Calculated properties

InSiGe2C3N in Pm / HISS+SOC / electron effective mass m*: 0.37 m₀
Pb7Bi3O2 in I4/mmm / r²SCAN / lowest q = 0 optical phonon frequency ν_opt (minus sign if imaginary): -74.85 cm-1
Cr2MoCu12 in I4/m / PET-OMat-S (machine-learned potential) / G_VRH: 46.95 GPa / Hill Young's modulus EH: 126.0 GPa / stiffness matrix element C11: 176.7 GPa / stiffness matrix element C12: 96.14 GPa / stiffness matrix element C13: 124.0 GPa / stiffness matrix element C33: 155.7 GPa
TaMo7 in P4/mmm / PET-MAD-S 1.6 (machine-learned potential) / bulk modulus B: 175 GPa